Computed values

HSE run on m-hafnium(IV) oxide, H interstitial defect next to a vacant O site, O site with Hf coordination number 3 and average bond distance 2.08 Å, supercell moment 1 μB for charge +2, 0 μB for charge +1, metastable atomic arrangement for charge +2 (remark: one charge is never the lowest (negative U); the pair isn't bound at some charges) finished: ΔQ (+2/+1) = 3.11 amu^½ Å, largest single-atom relaxation between charge states +2 and +1 = 0.14 Å
RPBE//rev-vdW-DF2 run on NH2 adsorbed on Mo(110) precovered with 3.6 PF3 per nm², 1.12 nm² cell (remark: the same calculation in rev-vdW-DF2 missed its lab check on clean surfaces) finished: formation energy ΔE_f with respect to gaseous NH₃ and H₂ = -0.96 eV, adsorption energy penalty vs. the clean surface (positive = weaker binding) = -0.23 eV
B2GP-PLYP-D3(BJ)//ωB97X-D3(BJ) run on e + W(PF₃)₄ → PF₃ + W(PF₃)₃+ + 2e (dissociative ionization, gas phase) (remark: not checked against measurements) finished: thermochemical threshold E_th(0 K) = 10.25 eV
DD-r²SCAN run on monoclinic zirconium(IV) oxide (P2₁/c), Zr-site Sr, overall spin moment 1 μB when the defect charge is -1, 0 μB when it is -2 (remark: one charge is never the lowest (negative U); from an extrapolated curve; such barriers missed their lab check, and real ones can be far lower) finished: ΔE_b for e⁻ capture (Marcus), initial charge state -1 = 1.48 eV
r²SCAN-D4//ωB97X-D3(BJ) run on gas-phase dissociative electron attachment e⁻ + NbF4(OtBu) → NbF3(OtBu)⁻ + F (remark: not checked against measurements) finished: thermochemical threshold E_th(0 K) = 4.65 eV
DD-PBE0 on HSE06 geometries run on anatase titanium(IV) oxide (I4₁/amd), Ti-site Mn, charge 0, spin 3/2, about D2d symmetry, nucleus: Ti with 6 O at 1.91 to 1.99 Å, 3.02 Å from the atom with the most spin, mean of 4 alike (remark: hardly checked against measurements for such a metal) finished: isotropic HFCC of titanium-47 = -1.41 MHz, A_dip(⁴⁷Ti) (A∥ = A_iso + 2A_dip) = -0.24 MHz
rev-vdW-DF2 run on reaction AlH2(Cp)* → AlH(Cp)* + H* on Al/Cu-terminated θ-CuAl2(101) (remark: this method puts whole depositions too far uphill) finished: energy of reaction with all species adsorbed separately = -0.27 eV
HSE06 ΔSCF on r²SCAN+rVV10 geometries run on bare a-Al₂O₃ surface, surface Al atom (bonded to 3 O, and to Cl of the adsorbate; 0.1 Å below the adsorbate-free surface's top heavy atom) beside reacted SiH2Cl2 (split into ClH2Si (on O) and Cl (on Al)), coverage 0.90 × 10¹⁴ cm⁻² (remark: its lab check passed, but had no case like this; one small patch, and a learned potential made the glass; its calibration, in a metal, may not carry over; other products may be lower) finished: Al 2p3/2 core ionization energy (relative to the vacuum level of the surface with no adsorbate, calibrated using one experimental peak) = 79.88 eV
DD-PBE0 on HSE06 geometries run on β-Si3N4 (P63/m), B on Si's site next to Si on N's site, charge +1, spin 1/2, on the N site with 3 Si at a mean 1.73 Å, about C1 symmetry, nucleus: Si with 1 N at 1.94 Å, 1 B at 2.17 Å and 2 Si at 2.21 Å, part of the defect and with the most spin finished: net unpaired spin inside the atomic Voronoi polyhedron = 0.348 electrons
r²SCAN run on InAs (F-43m) with Ca on 1.56% of the In sites (2.8×10²⁰ cm⁻³), periodic array of neutral dopants, at the undoped r2SCAN+rVV10 lattice, no spin-orbit coupling (remark: not checked against measurements) finished: ratio of free-hole concentration to dopant concentration = 1
RPBE//rev-vdW-DF2 run on dissociation of adsorbed HBr into Br and H on the mixed Mo/Si-terminated (110) surface of tetragonal MoSi₂ (remark: the saddle is mainly another motion than the bond's breaking) finished: E_TS − E_IS, with the adsorbed reactant as initial state = 0.05 eV, E_TS relative to the gas-phase reactant = -0.05 eV
r²SCAN run on SiO2 on Si0.75Ge0.25(001) strained to Si, Si dangling bond (backed by two Si and one Ge, a centre of the Pb family) with added OH near the interface, 0.9 Å into the Si0.75Ge0.25 from interface 1 (remark: one site in one model; the site was built around H, so may be tight; a lower structure may be missing; includes a wider rearrangement of the stack; not checked against measurements) finished: E_B vs. free OH radical, positive if bound, constant charge 0 = 5.00 eV, E_b(OH) relative to the isolated OH radical, E_b > 0 if bound, E_F = E_V of Si₀.₇₅Ge₀.₂₅ = 5.00 eV, E_b relative to an isolated OH radical (positive if bound), E_F at midgap of Si₀.₇₅Ge₀.₂₅ = 5.00 eV, E_bind (> 0 for bound) with respect to free OH•, E_F at CBM(Si₀.₇₅Ge₀.₂₅) = 4.77 eV
ωB97M-V//ωB97X-D3(BJ) run on gas-phase reaction SiBr₄ + PH₃ → PH₂SiBr₃ + HBr finished: quantum tunnelling correction factor at 100 °C from the Eckart model for the highest transition state = 1.6, quantum tunnelling correction factor at 200 °C from the Eckart model for the highest transition state = 1.3, quantum tunnelling correction factor at 300 °C from the Eckart model for the highest transition state = 1.2, quantum tunnelling correction factor at 400 °C from the Eckart model for the highest transition state = 1.2
r²SCAN run on iridium (Ir) (Fm-3m), cleavage through a sheet of Cu on Ir sites in the (111) plane, Cu areal density 3.91 nm⁻², i.e. 1 per 4 in-plane primitive cells, uncharged cell, interlayer spacing 2.22 Å at the cut finished: rigid-body separation energy E_sep at a crack opening of 0.25 Å = 0.520 J m-2, rigid-body separation energy E_sep at a crack opening of 0.45 Å = 1.285 J m-2, rigid-body separation energy E_sep at a crack opening of 0.65 Å = 2.067 J m-2, rigid-body separation energy E_sep at a crack opening of 0.9 Å = 2.906 J m-2, rigid-body separation energy E_sep at a crack opening of 1.4 Å = 4.006 J m-2, rigid-body separation energy E_sep at a crack opening of 2.2 Å = 4.720 J m-2
RPBE//r²SCAN+rVV10 run on fluorine-passivated wurtzite ZnO(10-10) with 11.9 fluorine atoms per nm², ligand transfer F* + BF2Cl → Cl* + BF3, which hands Cl to a top Zn atom (originally bonded to 4 F and 1 O), 1.34 nm² supercell (remark: r2SCAN+rVV10 missed its lab check on barriers; no saddle was found; the barrier from the intact adsorbed state is unknown; the surface is metastable, as it has a lower form) finished: overall energy barrier, desorption included (largest energy rise from any state to any later state) = 0.00 eV
DD-r²SCAN run on quartz (silicon(IV) oxide) (P3₂21), Si-site Ge next to Si-site C, overall spin moment 1 μB when the defect charge is -1, 0 μB when it is -2 (remark: one charge is never the lowest (negative U); the same atoms are lower as another defect; such values missed their lab check) finished: vertical optical emission energy, conduction band to defect, charge -1 before capture = 0.20 eV, vertical photoionisation energy for electron release from charge state -2 = 4.30 eV, vertical emission energy for radiative hole capture at charge state -2 = 6.28 eV, vertical valence-band-to-defect transition energy, initial charge -1 = 10.38 eV
HSE06 on r²SCAN geometries run on gallium monoarsenide (GaAs) (F-43m), P on Ga's site at the Ga core of the 90° Shockley partial, Burgers vector 1/6⟨112⟩, line along ⟨110⟩, glide plane (111), core structure: glide set, with the double-period reconstruction, one defect per 16.0 Å of line (remark: not checked against measurements; includes the potential of a charged line, which depends on the cell) finished: charge transition level ε(+2/+1) at the dislocation core, relative to the bulk VBM = 0.86 eV, charge transition level ε(+1/0) at the dislocation core, relative to the bulk VBM = 0.98 eV
HSE06 on r²SCAN geometries run on amorphous 3:2:1 indium-gallium-zinc oxide, O atom (bonded to 2 In and 1 Ga; 3.35 Å from the defect) at an O vacancy (charge +2; the missing O was bonded to 1 In, 2 Ga and 1 Zn; nearest metals In at 2.3 Å, Zn at 2.4 Å, Ga at 2.6 Å, Ga at 2.7 Å and Ga at 3.1 Å) (remark: such values missed their lab check; a learned potential made the glass) finished: C_Q(¹⁷O) = -3.47 MHz
r²SCAN run on CuAu-I AlGaAs₂, Al-site vanadium, atomically ordered alloy finished: number of unpaired electrons (q = 0) = 2, number of unpaired electrons (q = -1) = 3, m_loc(V), q = 0, PAW-sphere projection = 1.95 μ_B, m_loc(V), q = -1, PAW-sphere projection = 2.38 μ_B
TASK on r²SCAN+rVV10 geometries run on wurtzite-type Al₀.₆₇Sc₀.₃₃N(0001) capacitor with Ti-terminated TiN(111) electrodes at zero bias, 8 cation planes thick, ordered alloy with zigzag chains of the rarer cation, rock-salt TiN strained to fit the film, abrupt single-domain model, with Al in place of all the outermost cations at its top interface, polarized away from the top interface (remark: the same calculation in HSE06 missed its lab check; the electrode is strained by up to 5.6%) finished: n-type Schottky barrier with polarisation pointing away from the interface = 1.02 eV, electron barrier height for polarization directed toward the interface = 2.14 eV, p-type SBH (polarization away from the interface) = 3.12 eV, p-type SBH (polarization into the interface) = 2.00 eV
r²SCAN run on C on O's site with added F near the interface of amorphous Al2O3 on amorphous InGaZnO4, 1.2 Å into the amorphous InGaZnO4 from interface 1 (remark: one site in one model; includes a wider rearrangement of the stack; an unsure charge correction; its depth differs with its charge; not checked against measurements) finished: fluorine binding energy (positive when bound, relative to the free atom) for E_F at the top of the valence band of amorphous InGaZnO₄ = 3.31 eV, E_b(F) at E_F = midgap of a-InGaZnO₄ (vs. free F atom, E_b > 0 means bound) = 4.06 eV, E_bind of F (isolated-atom reference, positive = stable against loss of the atom), E_F at the amorphous InGaZnO₄ CBM = 4.82 eV
optB86b-vdW on r²SCAN geometries run on dipalladium silicide (Pd₂Si) (P-62m), K diffusing by the vacancy mechanism, on the Pd sublattice, in a pair with one Pd vacancy (remark: the same calculation in r2SCAN missed its lab check) finished: diffusion activation energy at constant vacancy concentration = 0.75 eV
RPBE//rev-vdW-DF2 run on the reaction SiF3I* → SiF3* + I* on Si-terminated Mo5Si3(110) (remark: not checked against measurements) finished: energy of reaction with all species adsorbed separately = -1.64 eV
ωB97M-V//ωB97X-D3(BJ) run on gas-phase dissociation Mn(OH)(Me-amd)⁺ → Mn(Me-amd) + OH⁺, Me-amd: N,N'-dimethylacetamidinato (remark: not checked against measurements) finished: D(0 K) = 10.21 eV
r²SCAN on HSE06 geometries run on β-gallium sesquioxide (C2/m), vacant O site next to O-site C, charge -1, spin 1/2, on the O site with 3 Ga at a mean 1.91 Å and the O site with 4 Ga at a mean 2.01 Å, about Cs symmetry, nucleus: O with 3 Ga at 1.83 to 1.95 Å, 4.31 Å from the atom with the most spin (remark: this charge is never the stable one; in a test radical the isotropic part was over 25% off the all-electron value) finished: ¹⁷O isotropic hyperfine coupling constant = -7.29 MHz, ¹⁷O anisotropic HFCC A_aniso (A∥ = A_iso + 2A_aniso) = -0.84 MHz
r²SCAN run on 2H-WS2 (P63/mmc), C on S's site next to a vacancy of S, 2H polytype, at the measured lattice, charge -1, Cs but nearly C3v symmetry, local vibrational mode: the highest of 3 finished: Δω_harm (¹²C→¹³C at defect C) = -29.4 cm^-1
r²SCAN run on amorphous 2:1:2 indium-gallium-zinc oxide, Ga atom (bonded to 5 O; 3.89 Å from the defect) at interstitial H (charge +1; as a hydroxyl; nearest metals Ga at 2.4 Å, Zn at 2.4 Å, Ga at 2.9 Å, Zn at 3.0 Å and In at 3.3 Å) (remark: not checked against measurements; a learned potential made the glass; without the cell's charged background, about 0.2 eV higher per unit of positive charge; with the core hole its sign may differ) finished: Ga 1s binding energy shift in the initial-state approximation, relative to the Ga mean in the pristine film = -0.01 eV, initial-state ΔBE(Ga 1s) vs. the same atom without the defect = 0.09 eV
LDA on r²SCAN+rVV10 geometries run on (001)-oriented polar orthorhombic Hf₀.₅Zr₀.₅O₂ (space group Pca2_1) between short-circuited boron-terminated ZrB₂(0001) electrodes, t_FE = 8 cation layers, ordered alloy, ZrB₂ (AlB₂ type) strained to match the FE, single domain, abrupt electrode/FE interfaces, P = 0 for cubic fluorite (remark: the same calculation in HSE06 missed its lab check) finished: electron barrier height for polarization directed toward the interface = 2.29 eV, p-type SBH (polarization into the interface) = 1.75 eV
transition-state theory on RPBE with PBEsol's prefactor run on single Mo adatom on Ta(110) with 0.25 ML Ni substituted into the top layer (remark: not checked against measurements; the added element's arrangement is assumed; the prefactor is assumed, and may be tenfold off) finished: Γ_ex per path for adatom exchange with a surface atom at 25 °C = 1.4e+07 s⁻¹, Γ_ex per path for adatom exchange with a surface atom at 100 °C = 1.7e+08 s⁻¹, Γ_ex per path for adatom exchange with a surface atom at 250 °C = 3.2e+09 s⁻¹, Γ_ex per path for adatom exchange with a surface atom at 400 °C = 1.6e+10 s⁻¹
r²SCAN run on InAs (F-43m) with Y on 1.56% of the In sites (2.8×10²⁰ cm⁻³), periodic array of neutral dopants, at the undoped r2SCAN+rVV10 lattice, no spin-orbit coupling (remark: the same calculation in HSE06 missed its lab check) finished: calculated change in E_g with doping (host-like valence edge to host-like conduction edge) = 0.075 eV
HSE run on Ta_Hf paired with an adjacent V_S in unsupported monolayer 1T-HfS₂ (remark: depends on the cell's size; not checked against measurements) finished: complex binding energy (neutral defects, positive = bound) = 0.54 eV
ωB97M-V//ωB97X-D3(BJ) run on gas-phase dissociation YCl2(OSiMe3)⁺ → YCl(OSiMe3) + Cl⁺ (remark: not checked against measurements) finished: D(0 K) = 9.17 eV